ordered PdSnTe3.5Se0.5 (P1)
functional: HSE
remark: doubtful: it includes the strain energy of another functional's geometry
excess enthalpy over a mechanical mixture of P21/c PdSnSe4 and P21/c PdSnTe4: -2.857 meV atom⁻¹

PdSnTeSe3 (P21)
functional: MS-B86bl
remark: doubtful: it includes the strain energy of another functional's geometry
excess enthalpy over a mechanical mixture of P21/c PdSnSe4 and P21/c PdSnTe4: -14.65 meV atom⁻¹